Simulation summary

Task: estimate the ωB97M-V//PBE0-D3(BJ) in PySCF result for the gas-phase reaction AlH2(iPr) → AlH2 + iPr (remark: not checked against measurements).
Answer: ΔH_diss(298 K) of the bond 305.2 kJ mol⁻¹